Crystal, Space group, Case, Functional, Remark, ΔEf [eV/atom], measured
WSi2, P6/mmm, -, PET-OMAD-S (machine-learned potential), -, 0.3, "WSi2 (tetragonal, I4/mmm): formation enthalpy = -92.9 kJ/mol, or -0.321 eV/atom"
Sr₅Co₂V₃O₁₄, P3̄m1, -, PBE+U, -, -2.7, -
ordered Ga₀.₄Al₀.₆P, R3m, -, LDA, -, -0.5, -
RuIrSi4, R-3m, -, GGA-PBE, doubtful: it includes the strain energy of another functional's geometry, -0.4, -
ordered Mg₀.₃₇₅Zn₀.₆₂₅Te, Pmm2, Pmm2 order with 58% unlike pairs, PET-MAD-S 1.6 (machine-learned potential), -, -0.8, -
La₂PbTiO₆, R3̄, -, SevenNet-0 (machine-learned potential), -, -2.8, -
PbSi₂CGe₂, Imm2, -, GGA-PBE, -, 0.4, -
ZrGe₂SiO₈, Cmm2, -, r²SCAN, doubtful: it includes the strain energy of another functional's geometry, -2.4, -
Cs2FCl, R-3m, -, GGA-PBEsol, -, -2.3, -
NbMoN₂, P3̄m1, P-3m1 order with 62% unlike pairs, GGA-PBEsol, -, -1.0, -
Pt₆HgSn, R3̄m, -, GGA-PBE, doubtful: it includes the strain energy of another functional's geometry, 0.0, -
ordered ZnS₀.₅Se₀.₅, F4̄3m, -, GGA-PBE, -, -0.7, -
Ta₂NbN₃, P3, -, SevenNet-l3i5 (machine-learned potential), -, -1.2, -
ordered Cd₀.₇₅Hg₀.₂₅O, Pm3̄m, -, r²SCAN, doubtful: it includes the strain energy of another functional's geometry, -1.0, -
HfZr3O8, I-42m, -, GGA-PBE, -, -3.4, -
Zr3NbC4, R-3m, -, MACE-MPA-0 (machine-learned potential), -, -0.8, -